Calculated properties

At the HSE06 level, Sn3GeO8 (space group P-4m2) shows a theoretical E_g (direct) of 3.487 eV.